Computed values

amorphous (SiO2)0.684(Al2O3)0.316 was studied in r²SCAN+rVV10 (remark: a learned potential made the glass), where its volumetric mass density equals 2.583 g/cc, its elastic modulus (E) equals 82.257 GPa, its average number of nearest neighbors per cation equals 4.191, its average bond distance equals 1.711 angstrom and its formation energy per atom equals -3.036 eV/atom.